aqueous Si(OH)₃-CH₂Si(OH)₃ + OH⁻ reaction (Si-C bond broken, SiC or SiCO cluster model), microsolvated by 3 extra waters, 1 mol/L etchant, associative route by B3LYP-D4/C-PCM (remark: this method missed its lab check) -> free energy difference at 25 °C between the two points that fix the ωB97M-V barrier (upper minus lower) 125.6 kJ/mol
HCl-induced splitting of InF₂(H₂O)-OIn(OH)₂(H₂O) (In₂O₃ model cluster) at its In–O bond under aqueous conditions, 3 more waters included explicitly, 1 mol dm⁻³ etchant with its components already associated, metal first takes up the new ligand by B3LYP-D4/C-PCM (remark: this method missed its lab check; the metal has fewer neighbors than in many solids, so may react far more easily than its film; the metal may hold too few waters; ωB97M-V's barriers on metals are below measured ones; forms with a further bridge, which can be much lower, were left out) -> free energy difference at 25 °C between the two points that fix the ωB97M-V barrier (upper minus lower) 45.5 kJ/mol
the aqueous cleavage of the Si-O bond of Si(OH)2F-OSi(OH)3 (a cluster model of SiO2) by HF with acetic acid, 3 further explicit waters, etchant at 1 mol/L, its parts already together, associative path by B3LYP-D4/C-PCM (remark: this method missed its lab check) -> free energy difference at 25 °C between the two points that fix the ωB97M-V barrier (upper minus lower) 32.8 kJ/mol
aqueous cleavage of the Si-N bond of Si(NH2)2(OH)-NHSiH3 (a cluster model of silicon nitride) by acetic acid, microsolvated by 3 extra waters, 1 mol/L etchant, associative route by B3LYP-D4/C-PCM (remark: this method missed its lab check; probably overstates the barrier, as another protonated group would leave first; ωB97M-V's Si-N barriers are far below those from measured etch rates) -> free energy difference at 25 °C between the two points that fix the ωB97M-V barrier (upper minus lower) 68.3 kJ/mol